Simulation summary

the reaction RuO4* → RuO3* + O* on Ru(0001) precovered with 5.9 NH per nm², 1.02 nm² cell; rev-vdW-DF2; TS Ru···O distance (bond cleavage): 2.26 Å; modulus of the imaginary harmonic frequency of the transition structure on a rigid slab: 22 1/cm; net Bader charge of the adsorbate at the transition state: -2.18 e; zero-point energy contribution to the forward activation barrier: -0.01 eV